Computed values

1. trigonal ordered In0.5Al0.5As0.5Sb0.5 in No. 156, substitutional Pb on the In site (next to 1 As and 3 Sb), 1 out of 8: DFT-LDA (remark: doubtful: it includes the strain energy of another functional's geometry) substitution energy 1.1 eV
2. FeCo2Ga in Fm-3m, Pt substituting for Fe, 1 in 8: PBEsol+DMFT largest screened d-shell local moment in the paramagnetic phase 2.619 μ_B, largest instantaneous d-shell magnetic moment 2.818 μ_B
3. (11-20) 2H-gold surface, 7.2 Å thick: DFT-LDA (remark: doubtful) electronic DOS in a window of about ±0.2 eV centered on the Fermi energy 0.265 states/eV per atom
4. Mn2Co3Ge in P-3m1, (10-10) surface, 3.5 Å film: HSE06 hybrid DFT electronic DOS in a window of about ±0.2 eV centered on the Fermi energy 0.312 states/eV per atom, spin polarization near EF 5.26 %, largest atomic spin magnetic moment 4.113 μ_B
5. (010) monoclinic Zn3Ni7 surface in No. 12, 5.4 Å thick: r2SCAN meta-GGA (remark: doubtful) γ_surf 2.1 J/m2
6. BaCaCuBiO5 in P4mm, neutral Ca vacancy, 36-atom cell: GGA-PBEsol (remark: doubtful) total magnetic moment per cell 0.000 μ_B, largest atomic spin magnetic moment 0.000 μ_B
7. monoclinic ordered Cd0.6Hg0.4Se0.4Te0.6 in No. 8: HSE06 hybrid DFT heat of formation -0.5 eV/atom
8. monoclinic Pt3Hf2CdMg in No. 6: r2SCAN meta-GGA heat of formation -0.9 eV/atom
9. tetragonal In2TaTi3 in No. 123, substitutional vanadium on the Ta site, 1 out of 4: r2SCAN meta-GGA lattice constant a 3.287 angstrom, unit-cell parameter c 10.17 angstrom, average distance from the dopant site to its 8 nearest neighbors 2.705 angstrom, ΔV/V (per-atom volumes) -1.065 %
10. Ni7As2Te in I4/mmm: PET-OMat-S (machine-learned potential) elastic stiffness coefficient c44 59.32 GPa, Poisson's ratio (Voigt–Reuss–Hill average) 0.401, polycrystalline longitudinal elastic wave velocity vl 4.719 km/s, vt (polycrystal) 1.915 km/s, Debye temperature from elastic wave velocities 271.7 K
11. tetragonal SnY5Te4 in No. 87, neutral H in an interstitial position, 30-site supercell, all Δμ = 0 relative to the elemental phases: HSE06 hybrid DFT (remark: doubtful: it includes the strain energy of another functional's geometry) formation energy 0.2 eV
12. monoclinic VTiCl6 in No. 12, substitutional Zr on the vanadium site, 1 out of 4: r2SCAN meta-GGA (remark: doubtful: it includes the strain energy of another functional's geometry) substitution energy -2.0 eV
13. Zr3SiO in Cmcm: HSE06 hybrid DFT electronic DOS in a window of about ±0.2 eV centered on the Fermi energy 0.269 states/eV per atom
14. Hf5Fe4Ga in P4/mmm, (101) surface, 9.2 Å film: HSE06 hybrid DFT electronic DOS in a window of about ±0.2 eV centered on the Fermi energy 0.338 states/eV per atom, spin polarization near EF 8.15 %, largest atomic spin magnetic moment 2.692 μ_B
15. orthorhombic GaCrMgS4 in No. 74, neutral Cr vacancy, 28 atoms/cell: PBEsol+SOC (remark: doubtful: the moment doesn't fit the electron count, so bands are partly filled on this k-mesh) total magnetic moment per cell 8.431 μ_B, largest atomic spin magnetic moment 2.809 μ_B, magnitude of the largest atomic orbital magnetic moment 0.034 μ_B
16. tetragonal PdPtSi in No. 129: optB88-vdW electronic DOS in a window of about ±0.4 eV centered on the Fermi energy 0.221 states/eV per atom